We ran DFT-PBEsol on Si substituting for Bi in SmBi2O4Cl (space group P4/mmm) (1 in 8) and found that its lattice constant a is 3.850 Å, its lattice constant c is 8.884 Å, its mean distance from the doped site to its 4 nearest neighbours is 1.712 Å and its change in volume per atom is -1.406 %.
We ran DFT-r2SCAN on Se substituting for As (site 1 of 2) in Ga4As3Sb (space group Pmm2) (1 in 12) and found that its lattice constant a is 4.111 Å, its lattice constant b is 8.240 Å, its lattice constant c is 5.794 Å, its mean distance from the doped site to its 4 nearest neighbours is 2.592 Å and its change in volume per atom is 1.459 %.
We ran DFT-r2SCAN on Ba4Mg3 (space group Cmmm, orthorhombic) and found that its lattice constant a is 6.882 Å, its lattice constant b is 11.98 Å and its lattice constant c is 7.429 Å.
We ran DFT-HSE06 on substitutional indium on the thallium site in NaSr2TlCl6 (space group R3, rhombohedral) (1 in 4) and found that its lattice constant a is 7.504 Å, its lattice constant c is 19.79 Å, its mean distance from the doped site to its 6 nearest neighbours is 3.229 Å and its change in volume per atom is -0.121 %.
We ran DFT-r2SCAN on CuTiGe (space group I4/mmm) and found that its lattice constant a is 3.634 Å and its lattice constant c is 13.13 Å.
When Ag3Mn3VSe8 (space group R-3m, rhombohedral) is calculated with DFT-r2SCAN, the lattice constant a is 7.415 Å and the lattice constant c is 19.76 Å.
When HfZrAg2 (space group Cmm2, orthorhombic) is calculated with DFT-r2SCAN, the lattice constant a is 4.878 Å, the lattice constant b is 4.885 Å, the lattice constant c is 6.600 Å, the density is 10.25 g/cm³, the mean distance to the nearest neighbour is 2.892 Å and the mean distance from Zr to its 14 nearest neighbours is 3.178 Å.
When Ge substituting for Pd in MoSi2-type Ti2Pd (space group I4/mmm) (1 in 9) is calculated with DFT-r2SCAN, the lattice constant a is 3.111 Å, the lattice constant c is 9.907 Å, the mean distance from the doped site to its 8 nearest neighbours is 2.731 Å and the change in volume per atom is 0.317 %.